* Pb4GeSe4Te in R3m: LAK conduction-band effective mass 0.17 m0
* BaLaNO in R3m: r2SCAN meta-GGA conduction-band effective mass 0.65 m0
* Sc2S3 in Fddd, at 0.5 GPa: r2SCAN meta-GGA (remark: doubtful) conduction-band effective mass 0.48 m0
* C4H7BrAtNS2 in Cc: r2SCAN meta-GGA conduction-band effective mass 3.88 m0
* C10Br8N2 in P21/c, at 2 GPa: r²SCAN+D3(BJ) conduction-band effective mass 1.81 m0
* K3AsP2 in C2/c, +1.6% uniaxial strain parallel to [100]: DFT-LDA conduction-band effective mass 1.48 m0
* Ga7N2P5 in I-4m2, +0.75% uniaxial strain parallel to [001]: DFT (PBEsol) conduction-band effective mass 0.08 m0
* InSe in C2/m, (100) plane strained biaxially by -1.5%: rVV10 (remark: doubtful: it relaxed to a cell whose proportions differ from the given one's by over 8%) conduction-band effective mass 0.21 m0; vs measured: unstrained InSe (phase not stated): electron mass 0.143 m_e
* Zn8SSe2Te5 in Pmm2: DFT (PBEsol) conduction-band effective mass 0.09 m0
* BaGe7P12 in R-3: SCAN conduction-band effective mass 0.60 m0
* Mg6Te5Se in C2/m: r2SCAN meta-GGA (remark: doubtful) conduction-band effective mass 0.24 m0
* In2CS in I-42d, +4.5% uniaxial strain along [110], other dimensions held: DFT (PBEsol) conduction-band effective mass 0.05 m0
* Hf2Sn3S6Se4 in P3m1: r²SCAN+D3(BJ) conduction-band effective mass 0.54 m0
* CaTeO3 in P2_1/c: r2SCAN meta-GGA conduction-band effective mass 1.08 m0
* HgN2 in C2/m: DFT (PBEsol) conduction-band effective mass 0.16 m0
* C2H5F6N2As in P2_1/c: r²SCAN+D4 conduction-band effective mass 1.19 m0
* Sn2GeSSe5 in P3m1: mBEEF conduction-band effective mass 0.47 m0
* LiLaSe2 in R-3m: sX-LDA conduction-band effective mass 0.40 m0
* BaCaRuInO6 in F-43m: r2SCAN meta-GGA (remark: not the ground state) conduction-band effective mass 1.67 m0
* CSe2 in Cmce, 3 GPa: DFT-LDA conduction-band effective mass 0.72 m0
* NaHS in Aem2, in the AgHS lattice: rSCAN conduction-band effective mass 0.37 m0
* Mg2GaAl3O8 in R3m, (10-10) plane strained biaxially by -2.4%: HSE06 hybrid DFT conduction-band effective mass 0.37 m0
* SrCu2O2 in I41/amd, +2% biaxial strain in the (001) plane, other dimensions held: r2SCAN meta-GGA conduction-band effective mass 1.26 m0
* K2SI3Br3 in Fmm2, +0.8% biaxial strain in the (001) plane: DFT (PBEsol) conduction-band effective mass 0.22 m0
* GdAgS2 in I4_1md: r2SCAN meta-GGA conduction-band effective mass 0.26 m0
* KAsHf2O6 in Amm2, 6 GPa: WC conduction-band effective mass 1.10 m0
* PbHg3SeTe3 in Pmm2: DFT (PBEsol) conduction-band effective mass 0.18 m0
* As2SSe2 in R-3m: vdW-DF-C09 conduction-band effective mass 0.13 m0
* BeZn3TeS3 in Ima2: LDA+U conduction-band effective mass 0.26 m0
* K2TeCl4I2 in I4/m: HSE06 hybrid DFT conduction-band effective mass 0.70 m0
* Bi2Sb4O8BrCl in I4/mmm, in the In2Sb4O8BrCl lattice: DFT (PBEsol) conduction-band effective mass 0.29 m0
* GeBiSbSe4, 2D slab: r2SCAN meta-GGA conduction-band effective mass 0.13 m0